Computed values

1. TiPdZn (space group P4/nmm): r2SCAN NN Zn–Zn separation 2.62 angstrom, nearest-neighbour bond length d(Pd–Zn) 2.65 angstrom, nearest-neighbour bond length d(Ti–Pd) 2.70 angstrom
2. Nb$_{5}$Ru$_{6}$Pd (space group Immm): r2SCAN nearest-neighbour bond length d(Nb–Ru) 2.63 angstrom, nearest-neighbour bond length d(Nb–Pd) 2.83 angstrom
3. Ba2NiCu (space group R3m): r²SCAN+rVV10 nearest-neighbour bond length d(Ni–Cu) 2.49 angstrom, nearest-neighbour bond length d(Ba–Cu) 3.22 angstrom, nearest-neighbour bond length d(Ba–Ni) 3.22 angstrom
4. dibromodichlorosilane (space group C2/c): r²SCAN+rVV10 nearest-neighbour bond length d(Si–Cl) 2.03 angstrom, nearest-neighbour bond length d(Si–Br) 2.19 angstrom
5. Hg(PF$_{6}$)Cl (space group C2): r²SCAN+rVV10 nearest-neighbour bond length d(P–F) 1.59 angstrom, nearest-neighbour bond length d(Hg–Cl) 2.41 angstrom
6. C$_{8}$H$_{20}$N$_{10}$Ni (space group P2$_{1}$/c): r²SCAN+rVV10 nearest-neighbour bond length d(N–H) 1.01 angstrom, nearest-neighbour bond length d(C–H) 1.08 angstrom, nearest-neighbour bond length d(C–N) 1.31 angstrom, nearest-neighbour bond length d(Ni–N) 1.84 angstrom
7. Rb$_{2}$TlCrF$_{6}$ (space group Fm$\bar{3}$m): r²SCAN+U nearest-neighbour bond length d(Cr–F) 1.91 angstrom, nearest-neighbour bond length d(Tl–F) 2.60 angstrom, nearest-neighbour bond length d(Rb–F) 3.21 angstrom
8. RbBeScO$_{3}$ (space group P2$_{1}$/m): r2SCAN nearest-neighbour bond length d(Be–O) 1.57 angstrom, nearest-neighbour bond length d(Sc–O) 2.06 angstrom, nearest-neighbour bond length d(Rb–O) 2.86 angstrom